SiMe3Cl adsorbed on bare α-quartz SiO2(0001), closed by siloxane bridges, coverage 0.70 per nm², intact | CCSD(T)-corrected RPA+rSE//r²SCAN+rVV10 (remark: not checked against measurements) | adsorption energy (negative if bound) -0.29 eV
NiCp2 adsorbed on fluorinated α-Al2O3(0001), with 15.3 bridging F per nm², coverage 0.73 per nm², intact | rev-vdW-DF2//r²SCAN+rVV10 (remark: not checked against measurements) | adsorption energy (negative if bound) -0.34 eV
Cr(CO)₆ adsorbed on silicon (100)-(2×1) terminated with one Cl per dimer atom, coverage 0.85 per nm², intact | ωB97M-V//r²SCAN+rVV10 (remark: not checked against measurements) | adsorption energy (negative if bound) -0.35 eV
SiHMe3 adsorbed on hydroxylated monoclinic HfO2(-111), with 2.3 terminal OH and 2.3 bridging OH per nm², coverage 0.76 per nm², intact | RPBE-D3//r²SCAN+rVV10 (remark: not checked against measurements) | adsorption energy (negative if bound) -0.72 eV